Au at an Ti site in a-Ru50Ti50, mean of the per-site values by RPBE on r2SCAN geometries (remark: the same calculation in r2SCAN missed its lab check; a learned potential made the glass; only 1 site gave a value; sites were chosen for an easy hop of the host's atom) → activation energy of the vacancy hop relative to Ti's own (barrier difference less binding) -0.28 eV
Zr on Ti's site in amorphous Ti42Si8N50, mean over sites by PBEsol on r2SCAN geometries (remark: not checked against measurements; a learned potential made the glass; other atoms move most in some hops; sites were chosen for an easy hop of the host's atom) → activation energy of the vacancy hop relative to Ti's own (barrier difference less binding) -0.22 eV
B on Ti's site in amorphous Ru50Ti50, mean over sites by RPBE on r2SCAN geometries (remark: the same calculation in r2SCAN missed its lab check; a learned potential made the glass; only 1 site gave a value; sites were chosen for an easy hop of the host's atom) → activation energy of the vacancy hop relative to Ti's own (barrier difference less binding) -1.22 eV